hydrogen interstitial close to the amorphous HfO2/amorphous Al2O3 interface, 1.9 Å from interface 1 in a-Al2O3, bonded to 1 O for q = +1 and to 2 Al for q = -1, E_F at the VBM of a-HfO2, relative to H2 molecules; r²SCAN (remark: one site in one model; the H stays a proton, with its electrons on the stack's own atoms; not checked against measurements); formation energy (charge 0) 1.97 eV
CH2 on CH2CHCH2-precovered Mo(110) (2.7 CH2CHCH2/nm²), supercell area of 1.12 nm²; optB88-vdW//rev-vdW-DF2 (remark: the same calculation in rev-vdW-DF2 missed its lab check on clean surfaces); formation energy (against CH4(g) and H2(g)) 0.22 eV; change in adsorption energy from the clean surface (positive if weaker) -0.08 eV
Ga substituting for As near the interface of Al2O3 with the cation-terminated In0.5Ga0.5As(001) surface, 2.6 Å into the In0.5Ga0.5As from interface 1, the upper cation-terminated (001) face of In0.5Ga0.5As against Al2O3, at a site bonded to 2 Ga + 2 In, Fermi level at the VBM of In0.5Ga0.5As, against α-Ga and grey As; HSE (remark: one site in one model; includes a wider rearrangement of the stack; not converged with the cell's size; its depth differs with its charge; a hybrid's energy for a metal is a doubtful reference; not checked against measurements); formation energy (charge +2) 0.68 eV; formation energy (charge +1) 1.27 eV
CH2CH2OH* on Ru(0001) with C5H5 preadsorbed at 1.9 nm⁻², supercell area of 1.59 nm²; RPBE//rev-vdW-DF2 (remark: the same calculation in rev-vdW-DF2 missed its lab check on clean surfaces); formation energy (against CH4(g), H2O(g) and H2(g)) 2.83 eV
CH3C adsorbed on the Al/Cu-terminated (101) surface of θ-CuAl2; optB88-vdW//rev-vdW-DF2 (remark: the same calculation in rev-vdW-DF2 missed its lab check); formation energy (against CH4(g) and H2(g)) 2.38 eV
SiH3SiH2SiH2 on CoSi(100), Co/Si-terminated, precovered with EtCp at 1.9 nm⁻², supercell area of 1.56 nm²; rev-vdW-DF2 (remark: this method missed its lab check on clean surfaces); formation energy (against SiH4(g) and H2(g)) -3.09 eV
an O vacancy near the interface of SiO2 on the polar faces of Al0.25Ga0.75N, 2.7 Å into the amorphous SiO2 from interface 2, the N face, (000-1), of Al0.25Ga0.75N against SiO2, at a site bonded to 2 Si, Fermi level at the VBM of Al0.25Ga0.75N, against O2 molecules; HISS (remark: one site in one model; includes a wider rearrangement of the stack; not converged with the cell's size; not checked against measurements); formation energy (charge +2) -1.75 eV
oxygen vacancy in amorphous In–Sn–Zn–O (In:Sn:Zn = 1:1:1), mean over sites, Fermi level at the conduction band minimum, against ½O2; HISS (remark: a learned potential made the glass; not checked against measurements); formation energy (charge +2) 3.51 eV
CHCHCCHCHCO/Rh(100) adsorption system; rev-vdW-DF2 (remark: this method missed its lab check); formation energy (against CH4(g), H2O(g) and H2(g)) 5.00 eV
CH2N adsorbed on the Si-terminated Mo3Si(110) surface pre-covered by 11.8 N nm⁻², supercell area of 1.35 nm²; r²SCAN+rVV10//rev-vdW-DF2 (remark: the same calculation in rev-vdW-DF2 missed its lab check on clean surfaces; the surface itself rearranges; the layer rearranges into a higher form than its reference, and a lower one may exist; the layer has a lower arrangement that the search missed; may include a further rebuilding of the surface); formation energy (against CH4(g), NH3(g) and H2(g)) 1.03 eV; change in adsorption energy from the clean surface (positive if weaker) -0.23 eV
interstitial H near the Si3N4/Si(111) interface, 0.9 Å into the amorphous Si3N4 from interface 1, bonded to 1 N at charge +1, bonded to 1 N at charge -1, Fermi level at the VBM of Si, against H2 molecules; r²SCAN (remark: one site in one model; the H stays a proton, with its electrons on the stack's own atoms; not checked against measurements); formation energy (charge 0) 0.66 eV; formation energy (charge -1) 1.39 eV
HfCp2 adsorbed on Hf/N-terminated HfN(100); rev-vdW-DF2 (remark: this method missed its lab check); formation energy (against Hf(s), CH4(g) and H2(g)) 8.98 eV
amorphous indium gallium oxide (In:Ga = 1:1 in atomic ratio) with interstitial oxygen, site that relaxes to a peroxide ion in charge state 0, with one O bonded to Ga at 1.94 Å and In at 2.27 Å and the second O to two Ga at 1.89 and 2.07 Å, E_F = E_CBM, μ referenced to ½O2; HSE06 (relaxed in HSE06) (remark: a learned potential made the glass; not checked against measurements, and a related check on crystals missed; one site in one model); formation energy (charge 0) 0.81 eV; formation energy (charge -1) 0.64 eV; formation energy (charge -2) -0.51 eV
CH2CH2I on Ir(111) with 2.5 Me-amd nm⁻² preadsorbed, 1.61 nm² cell, Me-amd: N,N'-dimethylacetamidinate; rev-vdW-DF2 (remark: this method missed its lab check on clean surfaces); formation energy (against CH4(g), HI(g) and H2(g)) 0.83 eV
V_O in amorphous In-Sn-O (In:Sn = 9:1 at. ratio), mean of 8 O sites each with 4 In nearest neighbours, E_F = E_CBM, ½O2 reference; HSE (remark: a learned potential made the glass; not checked against measurements); formation energy (charge +2) 1.66 eV
AlH(CH3)2F adsorbed on the Al/Ru-terminated RuAl(110) surface; r²SCAN+rVV10//rev-vdW-DF2 (remark: the same calculation in rev-vdW-DF2 missed its lab check; the slab's lower magnetic state isn't used); formation energy (against Al(s), CH4(g), HF(g) and H2(g)) -2.20 eV
nitrogen on the oxygen site near the Al2O3/Al0.25Ga0.75N(0001) interface, 0.7 Å into the amorphous Al2O3 from interface 1, the Ga face, (0001), of Al0.25Ga0.75N against Al2O3, at a site bonded to 2 Al + 1 Ga, Fermi level at the VBM of Al0.25Ga0.75N, against N2 molecules and O2 molecules; HSE (remark: one site in one model; not checked against measurements); formation energy (charge +2) 3.18 eV; formation energy (charge +1) 3.76 eV; formation energy (charge 0) 5.10 eV; formation energy (charge -1) 7.54 eV
interstitial O near the interface of amorphous Al2O3 on amorphous In3GaZn2O8, 2.4 Å into the amorphous In3GaZn2O8 from interface 1, bonded to 2 Ga + 1 O at charge +2, bonded to 2 Ga + 1 Zn at charge -2, Fermi level at the VBM of amorphous In3GaZn2O8, against O2 molecules; r²SCAN (remark: one site in one model; the defect moves or rebonds away from this site; not checked against measurements); formation energy (charge +1) 0.97 eV; formation energy (charge 0) 1.21 eV
amorphous indium silicon oxide (In:Si = 14:1 in atomic ratio) with interstitial hydrogen, mean over 7 sites with 2 neighbouring In, E_F at the conduction-band minimum, referenced to ½H2; HSE (remark: a learned potential made the glass; not checked against measurements); formation energy (charge -1, counting only the hydride at -1) 1.54 eV
oxygen interstitial close to the amorphous ZrO2/amorphous Al2O3 interface, 1.5 Å into the amorphous Al2O3 from interface 1, bonded to 1 Al + 3 Zr at charge +2, bonded to 3 Al + 1 Zr at charge -2, Fermi level at the VBM of amorphous ZrO2, against O2 molecules; HISS (remark: one site in one model; not converged with the cell's size; not checked against measurements); formation energy (charge -1) 3.54 eV
Rh(C2H4)2(ads) on (Al,Rh)-terminated RhAl(110) with preadsorbed Al (11.9 nm⁻²), supercell area of 1.01 nm²; rev-vdW-DF2 (remark: this method missed its lab check on clean surfaces); formation energy (against Rh(s), CH4(g) and H2(g)) 2.27 eV; change in adsorption energy from the clean surface (positive if weaker) -0.95 eV
substitutional Cl on the O site in amorphous In-Zn-O (In:Zn = 2:1), average over sites, Fermi energy at the conduction band bottom, with respect to ½Cl2 and ½O2; HSE06 (relaxed in HSE06) (remark: a learned potential made the glass; not checked against measurements; some sites trap no further electrons); formation energy (charge +1) 0.91 eV
Hf on Si's site near the interface of monoclinic HfO2(001) on amorphous SiO2, 1.6 Å into the amorphous SiO2 from interface 2, at a site bonded to 4 O, Fermi level at the VBM of monoclinic HfO2, against hcp Hf and Si; HSE (remark: one site in one model; includes a wider rearrangement of the stack; not converged with the cell's size; a hybrid's energy for a metal is a doubtful reference; not checked against measurements); formation energy (charge -2) 11.40 eV
ZrSi2 in Cmcm, #63, neutral Si monovacancy; RPBE on r²SCAN geometries (remark: not checked against measurements); formation energy (against bulk Si) 0.83 eV